## Na2YInI6 (space group R3), neutral Na vacancy (site 2 of 2), 30-atom cell
PBEsol results
remark: doubtful: the moment doesn't fit the electron count, so bands are partly filled on this k-mesh
net spin moment of the cell: 0.556 μB
largest spin moment on one atom: 0.163 μB

## Cl1 Rh1 Te1, neutral rhodium vacancy in a sheet, 36-atom simulation cell
r²SCAN+rVV10 results
net spin moment of the cell: 1 μB
largest spin moment on one atom: 0.197 μB

## Br4 Ra1 Sr1 (space group R-3m), neutral strontium vacancy, 24-atom simulation cell
PBEsol results
remark: doubtful: the moment doesn't fit the electron count, so bands are partly filled on this k-mesh
net spin moment of the cell: 1.749 μB
largest spin moment on one atom: 0.130 μB

## Br4 Fe1 Li2 (space group Cmmm), bismuth atom occupying an iron lattice site, on 1 of 4 sublattice sites
PBEsol results
net spin moment of the cell: 11 μB
largest spin moment on one atom: 3.311 μB

## zinc-blende BP (space group F-43m), Fe substituting for B, 1 in 27
r2SCAN results
net spin moment of the cell: 0.999 μB
largest spin moment on one atom: 0.948 μB

## KBPO4F (space group Cc), neutral P vacancy, 48-atom cell
PBEsol+D3(BJ) results
net spin moment of the cell: 1 μB
largest spin moment on one atom: 0.757 μB

## Ca1 O6 V2 (space group C2/m), tantalum atom occupying a calcium lattice site, Ta doping level: 25%
PBEsol results
net spin moment of the cell: 3 μB
largest spin moment on one atom: 0.374 μB

## Bi2 Mn1 S4 (space group I4_1/amd), germanium atom occupying a bismuth lattice site, on 1 of 8 sublattice sites
r2SCAN results
remark: doubtful: the cell isn't fully relaxed
net spin moment of the cell: 0.889 μB
largest spin moment on one atom: 4.344 μB

## CuSbTe (space group Pnma), Fe substituting for Cu, 1 in 8
r2SCAN results
remark: doubtful: the moment doesn't fit the electron count, so bands are partly filled on this k-mesh
net spin moment of the cell: 2.787 μB
largest spin moment on one atom: 2.840 μB

## In2 Pb1 Te4 Th1 (space group P2/m), iodine atom occupying a tellurium lattice site (next to 3 In, 2 Pb and 1 Th), on 1 of 16 sublattice sites
PBEsol results
remark: doubtful
net spin moment of the cell: 0.164 μB
largest spin moment on one atom: 0.018 μB

## Mn3 O7 Zn1 (space group R-3), neutral oxygen vacancy (next to 3 Mn), 44-atom simulation cell
PBEsol results
remark: not the ground state
net spin moment of the cell: 36 μB
largest spin moment on one atom: 2.558 μB

## Bi1 F6 Ni1 (space group R-3), lead atom occupying a bismuth lattice site, on 1 of 4 sublattice sites
PBEsol results
remark: doubtful
net spin moment of the cell: 5 μB

## K2NaCuF6 elpasolite, oxygen atom occupying a fluorine lattice site, O doping level: 16.7%
TM results
net spin moment of the cell: 3 μB
largest spin moment on one atom: 1.112 μB

## C4 Hf2 Si1 Ti1 (space group P3m1), vanadium atom occupying a titanium lattice site, on 1 of 4 sublattice sites
PBEsol results
remark: doubtful
net spin moment of the cell: 0.232 μB
largest spin moment on one atom: 0.011 μB

## galena (PbS) (space group Fm-3m), iridium atom occupying a lead lattice site, Ir doping level: 6.25%
HSE06 results
remark: doubtful
net spin moment of the cell: 1 μB
largest spin moment on one atom: 0.329 μB

## ordered YIn1.5Al1.5N4 (space group P-4), neutral aluminum vacancy (site 1 of 2), 32-atom simulation cell
r2SCAN results
net spin moment of the cell: 3 μB
largest spin moment on one atom: 0.621 μB

## ordered Rb0.8K0.2I (space group Immm), neutral iodine vacancy (site 3 of 3), 30-atom simulation cell
r2SCAN results
net spin moment of the cell: 1 μB
largest spin moment on one atom: 0.026 μB

## Ga3AlNAs3 (space group Pmm2), Ti substituting for Ga (site 3 of 3), 1 in 12
r2SCAN results
net spin moment of the cell: 0.996 μB
largest spin moment on one atom: 0.620 μB

## C1 Cl6 Se1 Sr6 (space group P4/mmm), neutral chlorine vacancy (site 1 of 3), 28-atom simulation cell
vdW-DF2 results
remark: doubtful: the moment doesn't fit the electron count, so bands are partly filled on this k-mesh
net spin moment of the cell: 1.122 μB
largest spin moment on one atom: 0.062 μB

## wurtsalt ZnZrN2 (space group P3m1), silicon atom occupying a nitrogen lattice site (6-fold site), on 1 of 18 sublattice sites
MS-B86bl results
net spin moment of the cell: 0.999 μB
largest spin moment on one atom: 0.205 μB

## delafossite CuGaO2 (space group R-3m), V substituting for Ga, 25% V
PBEsol results
net spin moment of the cell: 2 μB
largest spin moment on one atom: 1.806 μB

## rock-salt CdS (space group Fm-3m), carbon atom occupying a sulfur lattice site, on 1 of 16 sublattice sites
HSE06 results
remark: doubtful
net spin moment of the cell: 1.998 μB
largest spin moment on one atom: 0.596 μB

## O4 Ti1 V1 (space group Pca2_1), iron atom occupying a vanadium lattice site, on 1 of 8 sublattice sites
PBE0 results
net spin moment of the cell: 11 μB
largest spin moment on one atom: 4.140 μB

## Cd1 S3 Zn2 (space group Cm), neutral zinc vacancy (site 4 of 4), 36-atom simulation cell
r2SCAN results
remark: doubtful: the moment doesn't fit the electron count, so bands are partly filled on this k-mesh
net spin moment of the cell: 0.982 μB
largest spin moment on one atom: 0.164 μB